Calculated properties

We ran r2SCAN+rVV10 on a (001) slab of arsenic(III) selenide (As₂Se₃) [C2/m, no. 12] (top layer As, then Se) and found that its surface relaxation Δz of the outer As atoms (relative to the slab center, outward positive) is -0.12 Å.